Calculations on MnSn2 (manganese distannide) (I4/mcm, no. 140) with PBEsol yield a lattice constant a of 6.506 Å and a c lattice constant of 5.318 Å. As measured, MnSn2 (I4/mcm) has a = 6.659, c = 5.447 Å (C16).

With GAM, we obtain for Sn(Sb) in ordered InAs0.2Sb0.8 (I-4, no. 82) (1 in 12) (remark: doubtful) an energy of substitution of 0.88 eV.